Simulation summary

- AgMgCa4 (space group P4/mmm, tetragonal), neutral magnesium-on-calcium antisite (4-fold site), 24-atom cell, chemical potentials of the pure elements: LDA (remark: doubtful: it includes the strain energy of another functional's geometry) formation energy 0.31 eV
- Ag2La4HgSn (space group Pmmm): r2SCAN+rVV10+SOC N(E) within ~0.4 eV of EF 0.888 states/eV per atom
- ordered NbW0.2Mo0.8 (space group P4/mmm, tetragonal), (101) surface, film 9.4 angstroms in thickness: r2SCAN N(E) within ~0.2 eV of EF 0.864 states/eV per atom
- Hf5CN4 (space group C2/m), (110) surface, 12.1 Å film: r2SCAN+SOC WF 3.50 eV
- InGeTe3 (space group P-31m): r2SCAN+D3(BJ) (remark: doubtful) effective mass of electrons 0.39 m₀
- Ca2Mn3NiAs4 (space group P-4m2): r2SCAN calculated band-gap energy 0.00 eV
- Nb2SnPtS8 (space group Pm, monoclinic), 2D slab, 1L: rVV10 cleavage energy Ecl 0.44 J m⁻²
- SnMg2SiAs4 (space group I-4, tetragonal): HSE06 arithmetic mean of the Voigt and Reuss shear moduli 28.90 GPa, Young's modulus (Voigt–Reuss–Hill average) 74.69 GPa, E_mix (ref. MgSiAs2 and MgSnAs2, both I-42d) 3.625 meV atom⁻¹, VRH Poisson's ratio 0.292, polycrystalline longitudinal sound velocity 4.933 km s⁻¹, polycrystalline transverse sound velocity 2.672 km s⁻¹
- Y3Cu3AlIn2 (space group Amm2): HSE06 calculated band-gap energy 0.00 eV
- C11b AlCr2 (space group I4/mmm, tetragonal), beryllium substitutional on aluminum, 1 out of 9: BLYP N(E) within ~0.4 eV of EF 0.783 states/eV per atom
- europium dihydride (space group Pnma, orthorhombic), (010) surface, film 7.3 angstroms in thickness: r2SCAN maximum atom-resolved spin moment 6.586 μB
- ZnPd2CoSc4 (space group R-3m, rhombohedral), neutral cobalt monovacancy, cell size N_atoms = 32: BEEF-vdW N(E) within ~0.4 eV of EF 0.783 states/eV per atom
- CrV2B6 (space group P6/mmm, hexagonal): PBEsol lowest optical phonon frequency at Γ (imaginary shown as negative) 240.8 cm^-1
- Ga3PdPt2Mg3 (space group P-62m, hexagonal), (10-10) surface, film 18.1 angstroms in thickness: r2SCAN+D3(BJ)-ATM (remark: doubtful) N(E) within ~0.2 eV of EF 0.330 states/eV per atom
- W2Nb (space group Cmmm, orthorhombic): PBEsol volume 16.2 Å^3/atom
- Ti4CoSn (space group P4/mcc), Cd substituting for Sn, 1 in 4: HSE06 ΔE_sub 0.89 eV
- γ-manganese(IV) oxide (space group C2/m, monoclinic), (001) surface, film 10.5 angstroms in thickness: r2SCAN+rVV10 (remark: not the ground state) conduction band minimum below the vacuum level 7.02 eV; vs expt.: MnO2 (β, P42/mnm): electron affinity 5.29 eV (pyrolytic, n-type, high vacuum after heat treatment)
- YNbO4 (space group P2/c), (010) surface, 5.4 Å film: HSE06 ionization energy 8.10 eV
- ZrScSi (space group P4/nmm, tetragonal), (100) surface, film 4.0 angstroms in thickness: HSE06 WF 3.02 eV
- AlInCu2S4 (space group I-42m, tetragonal), zinc substitutional on copper, 1 out of 8: vdW-DF2 ΔE_sub -0.13 eV
- ZrHfCGe (space group P-6m2, hexagonal), neutral zirconium monovacancy, 32-atom cell, chemical potentials of the pure elements: TM (remark: doubtful: it includes the strain energy of another functional's geometry) formation energy 5.14 eV
- ZnCo2ScGe2 (space group P-3m1, trigonal), (11-20) surface, film 4.0 angstroms in thickness: PBEsol WF 4.53 eV
- MoHf3C2Si2 (space group P3m1, trigonal), neutral silicon monovacancy (next to 3 Hf and 3 Mo), cell size N_atoms = 32: TASK N(E) within ~0.4 eV of EF 0.324 states/eV per atom
- Na3TeF (space group Pm-3m, cubic): LDA arithmetic mean of the Voigt and Reuss shear moduli 24.89 GPa, Young's modulus (Voigt–Reuss–Hill average) 61.16 GPa, second-order elastic constant C11 73.00 GPa, second-order elastic constant C12 19.86 GPa, second-order elastic constant C44 23.83 GPa, VRH Poisson's ratio 0.229
- ZrTi3Nb3 (space group P21/m), (100) surface, 13.3 Å film: PBEsol specific surface energy 2.18 J m⁻²
- In3Ag3LiBa2Ge (space group P-4m2, tetragonal): PET-OMat-S (machine-learned potential) (remark: doubtful: it relaxed to a cell whose proportions differ from the given one's by over 8%) highest phonon frequency at q = 0 for the cell used in the calculation 294.7 cm^-1, E_mix (ref. Ba2LiAg3In4 and Ba2LiAg3Ge4, both P-4m2) 21.07 meV atom⁻¹
- SnZnCa (space group Pnma, orthorhombic), (001) surface, film 7.9 angstroms in thickness: AM05 (remark: doubtful: it includes the strain energy of another functional's geometry) specific surface energy 1.05 J m⁻²
- Cu5Pt2 (space group C2/c, monoclinic), (001) surface, film 13.6 angstroms in thickness: r2SCAN calculated band-gap energy 0.00 eV
- Ni5Pt2Fe3 (space group P4/mmm, tetragonal): WC N(E) within ~0.4 eV of EF 1.100 states/eV per atom, DOS spin polarization near EF -42.65 %, maximum atom-resolved spin moment 2.744 μB
- In3Pt2RhLa3 (space group P31m, trigonal), neutral indium self-interstitial, cell size N_atoms = 27: AM05 (remark: doubtful: a label or description may not fit the structure that was computed) N(E) within ~0.4 eV of EF 0.623 states/eV per atom
- BiSrLi (space group Pnma, orthorhombic), neutral bismuth-on-strontium antisite, cell size N_atoms = 24: HSE06 calculated E_gap (HOMO-LUMO) 0.000 eV
- PbAg2Br4 (space group C2/m, monoclinic), (010) surface, film 11.2 angstroms in thickness: LDA conduction band minimum below the vacuum level 4.17 eV